Computed values

SO$_3$ (No. 14), +2% strain applied along the [001] axis by HSE06+D3(BJ) -> computed band gap 7.5 eV
MnAu6Ag2 (C2/m), -2.4% biaxial strain in the (100) plane by HSE06 -> DOS within ~0.2 eV of E$_F$ 0.231 states/eV per atom, largest on-site spin moment 4.544 Bohr magnetons
CoAg$_2$Ni$_6$Cu$_6$ (No. 42) by PBEsol -> distance from silver to the furthest atom in its first coordination sphere 2.703 Å
Cu6In2BiSb (P-6m2) by PET-OMAD-S (machine-learned potential) -> ΔH$_f$ 0.2 eV per atom